Computed values

According to AM05, InGa₃NAs₃ (space group #6) has a density of states within about 0.2 eV of the Fermi level of 0.049 states/eV per atom.

According to r2SCAN, MgZr₂Ge (magnesium zirconium germanide) (space group #123) has a density of states within about 0.2 eV of the Fermi level of 0.782 states/eV per atom, a mean Fermi velocity of 3.954 10⁵ m/s, a Drude plasma energy (mean over directions) of 4.786 eV, a Drude plasma energy (in the basal plane) of 5.040 eV, a Drude plasma energy (along c) of 4.231 eV and a resistivity times mean free path, ρλ (mean over directions) of 10.77 10⁻¹⁶ Ω m².

According to PBEsol, CaIrSn (space group P4/nmm) (-1.5% biaxial strain in the (001) plane) has a density of states within about 0.2 eV of the Fermi level of 0.519 states/eV per atom, an energy relative to the unstrained cell of 5.517 meV/atom and a mean in-plane stress, positive in tension of -2.608 GPa.

At the PBEsol level, La₂AsTe (space group #123) shows a density of states within about 0.2 eV of the Fermi level of 0.407 states/eV per atom, a mean Fermi velocity of 6.569 10⁵ m/s, a shear modulus (Hill average) of 35.80 GPa, a Young's modulus (Hill average) of 91.32 GPa, an elastic constant C11 of 114.1 GPa and an elastic constant C12 of 73.37 GPa.

According to r²SCAN+SOC, Nb2Ga (space group P-62m) (on the lattice of Nb2Si) has a density of states within about 0.2 eV of the Fermi level of 0.576 states/eV per atom.

According to PBEsol, Nb2Ru2CN (space group Pm) has a density of states within about 0.2 eV of the Fermi level of 0.683 states/eV per atom, a shear modulus (Hill average) of 89.45 GPa, a Young's modulus (Hill average) of 238.1 GPa, a Drude plasma energy (mean over directions) of 3.318 eV, a resistivity times mean free path, ρλ (mean over directions) of 13.44 10⁻¹⁶ Ω m² and a Poisson's ratio (Hill average) of 0.331.

At the HSEsol level, La3AlC (space group Pm-3m) shows a density of states within about 0.2 eV of the Fermi level of 0.458 states/eV per atom.

According to LDA (VWN), YNi₄Ge (yttrium nickel germanide) (space group #65) has a density of states within about 0.2 eV of the Fermi level of 0.649 states/eV per atom.

According to LDA, YAuAgAl intermetallic (space group #216) (lattice fixed to that of YAuAgIn) has a density of states within about 0.2 eV of the Fermi level of 0.433 states/eV per atom and a mean Fermi velocity of 6.828 10⁵ m/s.

According to PBEsol, Ti3Ag (space group Pm-3n) has a density of states within about 0.2 eV of the Fermi level of 1.194 states/eV per atom.

According to vdW-DF3-opt2, Ba₂NiCd intermetallic (space group #160) has a density of states within about 0.2 eV of the Fermi level of 0.849 states/eV per atom and a mean Fermi velocity of 3.005 10⁵ m/s.

According to PBEsol+SOC, Sc₂B (scandium boride) (space group #166) (lattice fixed to that of Y₂B) has a density of states within about 0.2 eV of the Fermi level of 1.024 states/eV per atom.